DFT results

We ran the single-layer tool (HSE06, on r²SCAN+rVV10's structure) on AlSi12C12NH (space group P-3m1, trigonal) and found that its HSE06 band gap of the free-standing monolayer is 0.90 eV.

We ran hybrid DFT (HSE06) on As1 Sb1 Te3 (space group R3m, rhombohedral) and found that its HSE06 band gap of the free-standing monolayer is 0.98 eV.

We ran the single-layer tool (HSE06, on r²SCAN+rVV10's structure) on Br1 In1 Pb2 Te2 (space group Cmcm, orthorhombic) and found that its HSE06 band gap of the free-standing monolayer is 1.21 eV.

We ran the single-layer tool (HSE06, on r²SCAN+D4's structure) on Po3 Sb2 (space group R-3m, rhombohedral) and found that its HSE06 band gap of the free-standing monolayer is 0.45 eV.

When Bi1 Cu1 O2 Pb1 Se1 (space group P4/nmm, tetragonal) (orbitals: Bi Cu O Pb Se) is calculated with the single-layer tool (HSE06, on r²SCAN+rVV10's structure), the HSE06 band gap of the free-standing monolayer is 1.25 eV.

When As2 Ca1 Pb1 Zn1 (space group R-3m, rhombohedral) is calculated with hybrid DFT (HSE06), the HSE06 band gap of the free-standing monolayer is 1.32 eV.

We ran the single-layer tool (HSE06, on r²SCAN+rVV10's structure) on 2H-molybdenum disulfide and found that its HSE06 band gap of the free-standing monolayer is 2.15 eV.

We ran the single-layer tool (HSE06, on r²SCAN+rVV10's structure) on GeSiSe4 (space group P-42m) (orbitals: Ge Se Si) and found that its HSE06 band gap of the free-standing monolayer is 1.36 eV.

We ran the single-layer tool (HSE06, on r²SCAN+D4's structure) on bismuth oxide (space group P4/nmm, tetragonal) (orbitals: Bi O) and found that its HSE06 band gap of the free-standing monolayer is 1.32 eV.

When Bi5 Cu5 O10 Pb4 Se5 Sr1 (space group P4/n, tetragonal) is calculated with the single-layer tool (HSE06, on r²SCAN+rVV10's structure), the HSE06 band gap of the free-standing monolayer is 1.11 eV.

We ran the single-layer tool (HSE06, on r²SCAN+rVV10's structure) on Bi2 Cu2 O4 Pb2 Se1 Te1 (space group P4mm, tetragonal) and found that its HSE06 band gap of the free-standing monolayer is 0.53 eV.